DFT results

At the r2SCAN meta-GGA level, pyrochlore Er₂Mn₂O₇ (remark: 4f moments left out) shows a net magnetic moment per magnetic atom with unconstrained spin directions of 3.00 μ_B and a magnetisation with non-collinear order allowed of 0.59 T.